Computed values

Crystal; Symmetry; System; Theory; Result
Y4FeSn; P-1, triclinic; -; r2SCAN; "Fe atomic magnetic moment μ(Fe) 2.47 μ_B; Sn atomic magnetic moment μ(Sn) -0.05 μ_B"
Rb2LiYSb2; Ibam, orthorhombic; 121Sb Mössbauer spectrum; r2SCAN+rVV10; "Sb Mössbauer isomer shift with respect to InSb 1.24 mm/s; e²qQ for Sb -4.94 mm/s; electric field gradient Vzz at Sb 11.3 ×10²¹ V/m²; (Vxx − Vyy)/Vzz at the Sb site 0.26"
MgZnNiMnTi4O12; P1; -; r2SCAN+U; mean atomic volume 10 Å³ per atom
In2AlF5; C2/c, monoclinic; -; r2SCAN+rVV10; "NN Al–F separation 1.78 angstrom; NN In–F separation 2.31 angstrom"
MgMn3Br8; R-3m; -; r2SCAN+U+rVV10; average spin moment ms per Mn site including the moments it induces 5 μ_B
Sr5In4Al; P4/mmm; -; r2SCAN; "single-crystal elastic constant C11 43.3 GPa; single-crystal elastic constant C12 24.8 GPa; single-crystal elastic constant C13 25.4 GPa; single-crystal elastic constant C33 42.7 GPa; single-crystal elastic constant C44 33.0 GPa; single-crystal elastic constant C66 32.9 GPa"
Sc3PtN; Pnma; -; r2SCAN; "absorptive part of the interband relative permittivity at 0.5 eV 52; absorptive part of the interband relative permittivity at 0.75 eV 22; absorptive part of the interband relative permittivity at 1 eV 23; absorptive part of the interband relative permittivity at 1.25 eV 18; absorptive part of the interband relative permittivity at 1.5 eV 12; absorptive part of the interband relative permittivity at 2 eV 8.3"
Na2Sc2RhO6; C2/m, monoclinic; -; r2SCAN; mean atomic volume 12 Å³ per atom